Calculated properties

1. YOsH6 [R-3m, no. 166]: HISS magnetic moment 0.12 μB/atom
2. CrCo2Ni2 [C2/m, no. 12]: LDA (remark: doubtful) magnetic moment 0.42 μB/atom
3. NiIn2S4 [C2/m]: r2SCAN+rVV10 magnetic moment 0.00 μB/atom
4. 2H-VTe2 [P63/mmc, no. 194]: r2SCAN+D3(BJ)+SOC magnetic moment 0.34 μB/atom
5. W2CoIr3 [R-3m, no. 166], on the lattice of Nb2CoIr3: PBEsol+SOC magnetic moment 0.20 μB/atom
6. MgTiPt2 [P4/mmm, no. 123]: LDA magnetic moment 0.00 μB/atom
7. Cd3Nd [Fm-3m, no. 225]: r2SCAN (remark: not the ground state) magnetic moment 0.93 μB/atom
8. MnRh2Ti [Fm-3m, no. 225]: HSE06 magnetic moment 1.25 μB/atom
9. MnNi4 [Immm]: HSE06 (remark: doubtful: it relaxed to a cell whose proportions differ from the given one's by over 8%) magnetic moment 1.41 μB/atom; vs experiment: Ni0.8Mn0.2 (alloy): saturation moment per atom 0.43 μB (96 K, at elevated temperature, not extrapolated to 0 K, magnetization)
10. MnGa2S2Se2 [P1, no. 1]: r2SCAN+rVV10 magnetic moment 0.71 μB/atom
11. LaOsH6 [R-3m, no. 166], on the lattice of ThOsH6: r2SCAN+SOC magnetic moment 0.09 μB/atom
12. CoAgCu3 [R3m, no. 160]: PBEsol magnetic moment 0.32 μB/atom
13. Cr2FeAl [Pmmm], -2.4% biaxial strain in the (001) plane: optB88-vdW+SOC magnetic moment 0.00 μB/atom
14. GdAlO3 [R-3c, no. 167]: HSE06 magnetic moment 1.40 μB/atom
15. KIrF6 [R-3m, no. 166]: LDA magnetic moment 0.25 μB/atom
16. FePd2Cu [P4/mmm, no. 123], +1.5% uniaxial strain along [001]: rev-vdW-DF2 magnetic moment 0.86 μB/atom
17. ZrV2TaN4 [P2/m, no. 10]: HSE06 magnetic moment 0.41 μB/atom
18. MnGaAl2 [I4/mmm, no. 139]: LAK magnetic moment 0.68 μB/atom
19. GdNiAs [P63/mmc, no. 194]: PBEsol magnetic moment 2.36 μB/atom
20. YMnPb [P63/mmc, no. 194]: r2SCAN magnetic moment 1.30 μB/atom
21. AgRuAu2 [I-4m2, no. 119]: OFR2 magnetic moment 0.47 μB/atom
22. HfFe5 [F-43m], at 5 GPa: optPBE-vdW magnetic moment 1.68 μB/atom
23. TaTiCN [P-6m2]: PBEsol magnetic moment 0.04 μB/atom
24. TiMn2Ga [Fm-3m, no. 225]: r2SCAN+rVV10 (remark: doubtful) magnetic moment 1.17 μB/atom